Simulation summary

FrPdH (space group Cmcm) by PBEsol => E_f -0.20 eV per atom